First-principles data

formula; space group; case; theory; remark; result
m-HfO₂; -; complex formed by a La dopant on a Hf site and an O-site vacancy, charge -1, on the O site with 3 Hf at 2.04 to 2.14 Å, atom: Hf with 6 O at 2.03 to 2.28 Å, 2.2 Å from the defect; PBEsol ΔSCF on r2SCAN geometries; "such values missed their lab check, which had only other elements; the frozen core may make Hf's shifts 10 to 20% too large"; core-level Hf 4f binding-energy shift (relative to the perfect crystal) -1.03 eV
β-Si3N4; P63/m; Hf on Si's site next to a vacancy of N, charge +3, on the N site with 3 Si at 1.73 Å, atom: Hf with 6 N at 1.98 to 2.94 Å, part of the defect; HSE06 ΔSCF on r2SCAN geometries; "such values missed their lab check, which had only other elements; the frozen core may make Hf's shifts 10 to 20% too large"; core-level Hf 4f binding-energy shift (relative to Hf on Si's site at charge 0) 2.98 eV
all-amorphous HfO₂-on-Al₂O₃ stack; -; "Hf atom (bonded to 5 O at 1.89 to 2.37 Å; 1.7 Å from the defect's centre; 0.5 Å into the amorphous HfO2 from the interface) at an O vacancy (charge 0; 0.5 Å into the amorphous HfO2 from the interface) in a stack"; HSE06 ΔSCF; "atoms' shifts narrowly missed their lab check; one small model of the interface; the frozen core made Hf's shifts 21% too large in test molecules"; core-level Hf 4f binding-energy shift (relative to the mean line inside the amorphous HfO2 without the defect) -0.42 eV
all-amorphous HfO₂-on-SiO₂ stack; -; "Hf atom (bonded to 6 O at 2.01 to 2.81 Å; 2.0 Å from the defect's centre; 4.8 Å into the amorphous HfO2 from the other interface) at an O vacancy (charge 0; 5.5 Å into the amorphous HfO2 from the interface) in a stack"; r2SCAN ΔSCF on HSE06 geometries; "atoms' shifts narrowly missed their lab check; one small model of the interface; the frozen core made Hf's shifts 21% too large in test molecules"; core-level Hf 4f binding-energy shift (relative to the mean line inside the amorphous HfO2 without the defect) -1.16 eV
amorphous HfO2 on amorphous InGaZnO4; -; "Hf atom (bonded to 6 O at 2.01 to 2.16 Å; 4.0 Å from the defect's centre; 4.3 Å into the amorphous HfO2 from the interface) at interstitial O (charge -2; 5.8 Å into the amorphous HfO2 from the interface) in a stack"; HSE06 ΔSCF; "atoms' shifts narrowly missed their lab check; one small model of the interface; includes a wider rearrangement of the stack; atoms move off their sites; the frozen core made Hf's shifts 21% too large in test molecules"; core-level Hf 4f binding-energy shift (relative to the mean line inside the amorphous HfO2 without the defect) -0.35 eV
HfO2 on Si(001); -; "Hf atom (bonded to 6 O at 2.00 to 2.21 Å; 3.8 Å from the defect's centre; 5.6 Å into the amorphous HfO2 from the interface) at an O vacancy (charge 0; 6.6 Å into the amorphous HfO2 from the interface) in a stack"; HSE06 ΔSCF; "atoms' shifts narrowly missed their lab check; one small model of the interface; the frozen core made Hf's shifts 21% too large in test molecules"; core-level Hf 4f binding-energy shift (relative to the same atom without the defect) -0.02 eV
HfZrO4; Pc; La on Hf's site next to a vacancy of O, polar orthorhombic phase, Hf and Zr in alternate (001) planes, charge -3, on the O site with 2 Hf at 2.04 to 2.13 Å and 1 Zr at 2.17 Å, atom: Hf with 6 O at 2.07 to 2.30 Å, 2.1 Å from the defect; PBEsol ΔSCF on r2SCAN geometries; "such values missed their lab check, which had only other elements; the frozen core may make Hf's shifts 10 to 20% too large"; core-level Hf 4f binding-energy shift (relative to the perfect crystal) -1.60 eV
cubic Y₂O₃; -; complex formed by a Ge dopant on an Y site and a Hf dopant on an Y site, charge 0, on the Y site with 6 O at 2.28 Å and the Y site with 6 O at 2.25 to 2.33 Å, atom: Hf with 6 O at 2.00 to 2.28 Å, part of the defect; r2SCAN ΔSCF; "such values missed their lab check, which had only other elements; the frozen core may make Hf's shifts 10 to 20% too large"; "core-level Hf 4f binding-energy shift (relative to Hf on Y's site at charge +1) -0.68 eV; initial-state part of the Hf 4f shift (relative to Hf on Y's site at charge +1) -0.64 eV; final-state (screening) part of the Hf 4f shift (relative to Hf on Y's site at charge +1) -0.04 eV"
β-Ga2O3; C2/m; Be on Ga's site next to Hf on Ga's site, charge 0, on the Ga site with 6 O at 1.94 to 2.08 Å and the Ga site with 4 O at 1.84 to 1.87 Å, atom: Hf with 6 O at 1.97 to 2.25 Å, part of the defect; PBEsol ΔSCF on r2SCAN geometries; "such values missed their lab check, which had only other elements; the frozen core may make Hf's shifts 10 to 20% too large"; core-level Hf 4f binding-energy shift (relative to Hf on Ga's site at charge +1) -0.45 eV
o-Hf₀.₅Zr₀.₅O₂(100) on a-SiO₂; -; "Hf atom (bonded to 7 O at 1.99 to 2.61 Å and 1 F at 2.17 Å; bonded to the added F; 0.7 Å into the orthorhombic Hf0.5Zr0.5O2 from the interface) at an O vacancy with added F (charge +1; 0.7 Å into the orthorhombic Hf0.5Zr0.5O2 from the interface) in a stack"; HSE06 ΔSCF; "atoms' shifts narrowly missed their lab check; one small model of the interface; the alloy is an ordered stand-in; the frozen core made Hf's shifts 21% too large in test molecules"; core-level Hf 4f binding-energy shift (relative to the mean line inside the orthorhombic Hf0.5Zr0.5O2 without the defect) 1.05 eV
HfO2/SiO2 on Si(001); -; "Hf atom (bonded to 6 O at 1.95 to 2.34 Å; 2.5 Å from the defect's centre; 0.6 Å into the amorphous HfO2 from the SiO2/HfO2 interface nearest the channel's upper face) at an O vacancy (charge +2; 1.6 Å into the amorphous HfO2 from the SiO2/HfO2 interface nearest the channel's upper face) in a stack"; r2SCAN ΔSCF on HSE06 geometries; "atoms' shifts narrowly missed their lab check; one small model of the interface; includes a wider rearrangement of the stack; atoms move off their sites; the defect has rebonded away from its first site; without the defect, a final state kept from drawing electrons into an empty level; a final state kept from drawing electrons into an empty level; the frozen core made Hf's shifts 21% too large in test molecules"; core-level Hf 4f binding-energy shift (relative to the same atom without the defect) -0.20 eV
HfO2/SiO2 on Si0.5Ge0.5(001) strained to Si; -; "Hf atom (bonded to 6 O at 1.98 to 2.36 Å; 3.7 Å into the amorphous HfO2 from the SiO2/HfO2 interface nearest the channel's lower face) in a stack"; r2SCAN ΔSCF on HSE06 geometries; "atoms' shifts narrowly missed their lab check; one small model of the interface; the alloy is an ordered stand-in; a final state kept from drawing electrons into an empty level; the frozen core made Hf's shifts 21% too large in test molecules"; core-level Hf 4f binding-energy shift (relative to the mean line inside the amorphous HfO2) -0.23 eV